Computed values

monoclinic FeNbTi2V2 in C2/m | r2SCAN | mean bond length at the V site for 12-fold coordination: 2.734 Å | mean bond length at the Nb site for 12-fold coordination: 2.736 Å
orthorhombic B4NbV in Pmma, superlattice with a 2 + 2 repeat | r2SCAN | mean bond length at the V site for 12-fold coordination: 2.360 Å
orthorhombic Ni6TaV in Cmmm | r2SCAN | mean bond length at the V site for 12-fold coordination: 2.519 Å